Computed values

Ru2CoAl3 intermetallic (I4/mmm), cobalt-site iron, 25% Fe; PBEsol+DMFT; largest lasting moment of a d shell in the paramagnet 1.950 μB; largest instantaneous moment of a d shell 2.304 μB
Ir3Co intermetallic (I4/mmm), (100) surface plane, 7.5 Å film; PBEsol+DMFT; largest lasting moment of a d shell in the paramagnet 1.419 μB; largest instantaneous moment of a d shell 1.838 μB; mass enhancement of the quasiparticles 2.048
Ti2Al3 (Fmmm); PBEsol+DMFT; largest lasting moment of a d shell in the paramagnet 0.207 μB; largest instantaneous moment of a d shell 1.644 μB; mass enhancement of the quasiparticles 1.194
YRhAu2 intermetallic (I-4m2), neutral antisite rhodium on the gold sublattice (site 2 of 2), 32-atom cell; PBEsol+DMFT; largest lasting moment of a d shell in the paramagnet 0.111 μB; largest instantaneous moment of a d shell 1.181 μB
Ca3FeN3 (calcium iron nitride) (Cmcm), (001) surface plane, 12.4 Å film; PBEsol+DMFT; largest lasting moment of a d shell in the paramagnet 2.863 μB; largest instantaneous moment of a d shell 3.107 μB
Co4NiPtAl6 intermetallic (C2/m); PBEsol+DMFT; largest lasting moment of a d shell in the paramagnet 0.344 μB; largest instantaneous moment of a d shell 1.345 μB; mass enhancement of the quasiparticles 1.583
VB2 (vanadium boride) (P-3m1); PBEsol+DMFT; largest lasting moment of a d shell in the paramagnet 0.118 μB; largest instantaneous moment of a d shell 1.762 μB
L12 VIr3; PBEsol+DMFT; largest lasting moment of a d shell in the paramagnet 0.143 μB; largest instantaneous moment of a d shell 1.816 μB
Fe5Ge (iron germanide) (P-3m1); PBEsol+DMFT; largest lasting moment of a d shell in the paramagnet 2.264 μB; largest instantaneous moment of a d shell 2.567 μB
inverse trirutile Cr2WO6; PBEsol+DMFT (remark: not the ground state); largest lasting moment of a d shell in the paramagnet 2.910 μB; largest instantaneous moment of a d shell 3.060 μB
Ir2Rh intermetallic (P-3m1); PBEsol+DMFT; largest lasting moment of a d shell in the paramagnet 0.095 μB; largest instantaneous moment of a d shell 1.289 μB; mass enhancement of the quasiparticles 1.071
Ag2BaFeV2O8 (P-3m1); PBEsol+DMFT; largest lasting moment of a d shell in the paramagnet 3.756 μB; largest instantaneous moment of a d shell 3.799 μB
CuHgF5 (P-1), neutral Hg vacancy, 28-atom cell; PBEsol+DMFT; largest lasting moment of a d shell in the paramagnet 1.747 μB; largest instantaneous moment of a d shell 1.819 μB
VNi2Ga intermetallic (P63/mmc), neutral nickel-site vacancy, 32-atom cell; PBEsol+DMFT; largest lasting moment of a d shell in the paramagnet 1.085 μB; largest instantaneous moment of a d shell 2.224 μB
WVO4 (tungsten vanadium oxide) (Pmn21); PBEsol+DMFT; largest lasting moment of a d shell in the paramagnet 1.823 μB; largest instantaneous moment of a d shell 2.170 μB
ilmenite-type NiTiO3, titanium-site bismuth, 12.5% Bi; PBEsol+DMFT (remark: not the ground state); largest lasting moment of a d shell in the paramagnet 1.837 μB; largest instantaneous moment of a d shell 1.884 μB
MnFeCo2 intermetallic (I-4m2); PBEsol+DMFT; largest lasting moment of a d shell in the paramagnet 1.442 μB; largest instantaneous moment of a d shell 2.481 μB
Mn4AuC2As (P-6m2); PBEsol+DMFT; largest lasting moment of a d shell in the paramagnet 2.456 μB; largest instantaneous moment of a d shell 2.914 μB
sillimanite (Al2SiO5) (Pnma), Mn substituting for Al (6-fold site), 1 in 8; PBEsol+DMFT; largest lasting moment of a d shell in the paramagnet 3.910 μB; largest instantaneous moment of a d shell 3.983 μB
MnPdTe4 (manganese palladium telluride) (C2/m), (010) surface plane, 6.0 Å film; PBEsol+DMFT; largest lasting moment of a d shell in the paramagnet 3.907 μB; largest instantaneous moment of a d shell 4.004 μB
Ta2Co intermetallic (I4/mcm), tantalum-site niobium, 1 in 16; PBEsol+DMFT; largest lasting moment of a d shell in the paramagnet 0.097 μB; largest instantaneous moment of a d shell 1.735 μB
Zr3NbO (zirconium niobium oxide) (Pm-3m), oxygen-site carbon, 1 in 8; PBEsol+DMFT; largest lasting moment of a d shell in the paramagnet 0.144 μB; largest instantaneous moment of a d shell 1.788 μB
Ca2CoSi2O7 (P-421m), cobalt-site indium, 1 in 4; PBEsol+DMFT; largest lasting moment of a d shell in the paramagnet 2.872 μB; largest instantaneous moment of a d shell 2.894 μB
Sc3Mn2PdGe3 (scandium manganese palladium germanide) (Amm2), (010) surface plane, 16.9 Å film; PBEsol+DMFT (remark: not the ground state); largest lasting moment of a d shell in the paramagnet 3.414 μB; largest instantaneous moment of a d shell 3.585 μB